Simulation summary

| Compound | System | Functional | Bond order (Wiberg) of the Ta–N linkage to the departing fragment |
|---|---|---|---|
| second transition state in the aqueous cleavage of the Ta-N bond of TaO(OH)2-NHTaO(OH)2 (a cluster model of the oxidised surface of a nitride of Ta) by F⁻ | 3 further explicit waters, etchant at 1 mol/L, a path on which the metal first binds the new group; at this point: Ta-N breaks | ωB97M-V/SMD//B3LYP-D4 | 0.06 |